Calculations on Li2TaIr4Al (P4/mmm) with DFT (r2SCAN) yield a formation energy per atom of -0.68 eV atom⁻¹.

With DFT (r2SCAN), we obtain for C16 Zr2Ni (I4/mcm) a magnetic moment of 0.00 μ_B/atom.

Calculations on Tl2Hg4Zn3Sn3O16 (P2) with hybrid DFT (HSE06) yield a theoretical band gap of 1.25 eV.

With r2SCAN+rVV10 with HSE06 band edges, we obtain for TmTl(100) [Pm-3m] on MnSe(100) [Fm-3m] (remark: this method failed a lab check: a barrier's change between two metals on one substrate; 4f levels left out) an Ec − EF at the interface of 0.711 eV and an EF − Ev at the interface of 1.49 eV.

Calculations on the In0.125Al0.6875Ga0.1875N/InGaN (In content 25%) interface grown on GaN(0001) with HSE06 with spin–orbit coupling yield a conduction band offset (second layer relative to the first layer) of -1.01 eV and a theoretical bandgap of the second layer of 2.30 eV.

With r2SCAN+rVV10 with HSE06 band edges, we obtain for Fm-3m NaCl(100) on P21/m PbTi3O7(001) a valence band offset (film relative to the substrate) of -1.01 eV and a conduction band offset (film relative to the substrate) of 2.38 eV.

With DFT (r2SCAN), we obtain for PaHfN2 (P4/mmm) a formation energy per atom of -1.73 eV atom⁻¹.

Calculations on the SrF2(110) [Fm-3m]/Ba2NF(10-14) [R-3m] interface, fit 3 with r2SCAN+rVV10 with HSE06 band edges yield a valence band offset (film relative to the substrate) of -5.86 eV and a conduction band offset (film relative to the substrate) of 1.37 eV.

With r2SCAN+rVV10 with HSE06 band edges, we obtain for F-43m CuI(111)A on R-3m Bi2Se3(0001) a valence band offset (film relative to the substrate) of 0.336 eV and a conduction band offset (film relative to the substrate) of 2.67 eV.

Calculations on the CuInTe2(110) [I-42d]/ZnTe(110) [F-43m] interface with r2SCAN+rVV10 with HSE06 band edges yield a valence band offset (film relative to the substrate) of 0.390 eV and a conduction band offset (film relative to the substrate) of -0.813 eV.

With r2SCAN+rVV10, we obtain for the ZrTe2/single-layer ZrNCl junction an unrelaxed separation energy per unit area of 0.209 J/m^2, an interlayer distance of 3.53 Å, a WF of the contact of 5.04 eV and a change in E_vac after adding the 2D layer of -0.105 eV.

Calculations on ZrO2(111) [Fm-3m] covered by BN(0001) [P6_3/mmc] with r2SCAN+rVV10 yield a work of separation of 0.671 J/m^2, a closest atomic contact across the interface of 1.51 Å and a dipole potential step across the interface of 0.213 eV.

Calculations on the BaTiO3(100) [P4mm]/PbTiO3(100) [P4mm] interface with r2SCAN+rVV10 with HSE06 band edges yield a valence band offset (film relative to the substrate) of -0.941 eV and a conduction band offset (film relative to the substrate) of -0.514 eV.

Calculations on P63/mmc Er(10-10) on P63/mmc BN(0001) with r2SCAN+rVV10 (remark: this method failed a lab check: work of separation) yield a work of separation of 0.419 J/m^2.

With r2SCAN+rVV10, we obtain for Fm-3m LaMg3(110) on P42/mnm MgF2(110) (remark: this method failed a lab check: work of separation) a work of separation of 0.703 J/m^2.

With r2SCAN+rVV10 with HSE06 band edges, we obtain for HfMo2(110) [Fd-3m] on YAlO3(001) [Pnma] (remark: this method failed a lab check: a barrier's change between two metals on one substrate) an Ec − EF at the interface of 3.15 eV and an EF − Ev at the interface of 4.20 eV.

With HSE06 with spin–orbit coupling, we obtain for the In0.25Ga0.75As0.75Sb0.25/Al0.5625Ga0.4375As0.25Sb0.75 interface grown on InP(001) a conduction band offset (second layer relative to the first layer) of 0.764 eV, a valence band offset (first layer relative to the second layer) of -0.108 eV, a theoretical bandgap of the first layer of 0.534 eV and a theoretical bandgap of the second layer of 1.19 eV.

Calculations on BaTiO3(110) [P4mm] covered by Ru(0001) [P6_3/mmc] with r2SCAN+rVV10 (remark: this method failed a lab check: work of separation) yield a work of separation of 1.39 J/m^2.

Calculations on Sc2Se3(001) [Fddd] covered by LiBr(110) [Fm-3m] with r2SCAN+rVV10 yield a work of separation of 0.964 J/m^2, a closest atomic contact across the interface of 2.71 Å and a dipole potential step across the interface of -0.0938 eV.

Calculations on Na2ZnSiS4 (I-4) with DFT (r2SCAN) yield a rigidity modulus of 11 GPa and an E of 31 GPa.

With r2SCAN+rVV10 with HSE06 band edges, we obtain for NiSb2(010) [Pnnm] on InF3(01-12) [R-3c] (remark: this method failed a lab check: a barrier's change between two metals on one substrate) an Ec − EF at the interface of 0.991 eV and an EF − Ev at the interface of 5.45 eV.

With r2SCAN+rVV10, we obtain for 1L-WTeSe/1L-MoSe2 an interlayer adhesion energy of 17.4 meV/Å^2, an interlayer distance of 3.53 Å and an interlayer dipole step of -0.0196 eV.

With r2SCAN+rVV10, we obtain for CrB4(001) [Pnnm] covered by Ru(0001) [P6_3/mmc] a work of separation of 5.49 J/m^2, a closest atomic contact across the interface of 2.18 Å and a work function difference (film minus the substrate) of 0.272 eV.

With r2SCAN+rVV10, we obtain for the Au(111)/ThO2(110) (fluorite structure) interface (remark: this method failed a lab check: a work of adhesion's change between two substrates) a work of separation of 0.850 J/m^2, a work of adhesion Wad (at most 2γ_metal) of 0.850 J/m^2 and an angle of contact of 108 degrees.

With r2SCAN+rVV10, we obtain for Ta4C2N (P-3m1) a crystallographic density Dx of 15.04 g/cm³, a signed distance to the hull of all other phases (positive above) of 80 meV per atom, a crystal binding energy relative to isolated atoms of 8.51 eV atom⁻¹ and a N(EF) of 0.44 per eV per atom.

With r2SCAN+rVV10 with HSE06 band edges, we obtain for the HfO2(10-1) [P2_1/c]/Rb2PtCl6(110) [Fm-3m] interface a valence band offset (film relative to the substrate) of 1.34 eV and a conduction band offset (film relative to the substrate) of 3.99 eV.

Calculations on SiC(110) [F-43m] covered by Co2Si(001) [Pnma] with r2SCAN+rVV10 yield a closest atomic contact across the interface of 1.89 Å and a dipole potential step across the interface of -0.600 eV.

Calculations on Ta3N (C2/c) with DFT (r2SCAN) yield a crystallographic density Dx of 15.66 g/cm³, a signed distance to the hull of all other phases (positive above) of 5 meV per atom, a crystal binding energy relative to isolated atoms of 7.94 eV atom⁻¹ and a N(EF) of 0.33 per eV per atom.

Calculations on Fm-3m ZrC(100) on F-43m ZnSe(110) with r2SCAN+rVV10 yield a closest atomic contact across the interface of 2.00 Å and a dipole potential step across the interface of -0.520 eV.

Calculations on Na3CuTa4O12 (Pm) with hybrid DFT (HSE06) yield a theoretical direct gap Eg^dir of 2.38 eV and a theoretical band gap in the presence of spin-orbit coupling of 2.22 eV.

Calculations on PbMg2O4 (Imma) with DD-r2SCANH with spin-orbit coupling yield a difference between the lowest direct and fundamental band gaps (E_dir − Eg) in DD-r2SCANH of 0.00 eV.

With r2SCAN+rVV10, we obtain for YCuSn (P6_3/mmc) a mean atomic volume of 21.6 A^3/atom.